Computed values

DFT (PBEsol) predicts that tetragonal Co2SbSiY [No. 107] has an enthalpy of formation of -0.66 eV atom⁻¹.

HSE06 hybrid DFT predicts that rhombohedral intermetallic Ca2AgZn3 [No. 166] has an enthalpy of formation of -0.24 eV atom⁻¹.